First-principles data

Calculations on NiSi2 (Fm-3m) (-3% uniaxial strain along [001]) with GFN1-xTB (tight binding) yield a min. optical phonon freq. at Γ (imag. as negative) of 160.2 1/cm.
Calculations on NiWO4 (P2/c) (spins alternating (001) planes) with SCAN (remark: doubtful: it includes the strain energy of another functional's geometry) yield a ΔE relative to the ferromagnetic (FM) start of -5.83 meV per Ni atom.
With r²SCAN+D3(BJ), we obtain for Mo2SSe2Te (Pm) (-2% uniaxial strain along [010]) a longest S bond length in the first coordination shell of 2.435 Å and a mean strain normal to the load axis of 0.400 %.
With DFT (r2SCAN), we obtain for Sn2SiGeO8 (Pmmm) (+1% uniaxial strain along [100]) a longest Sn bond length in the first coordination shell of 2.062 Å and a mean strain normal to the load axis of -0.345 %.